Calculated properties

## NH$_3$ on the DMBD-covered Ru(10-15) surface (1.2 DMBD nm⁻²), 1.69 nm² cell, dmbd: 2,3-dimethylbutadiene
rev-vdW-DF2 results
shortest N–Ru bond length between adsorbate and surface: 2.19 Å
max. N-H bond length (adsorbate): 1.03 Å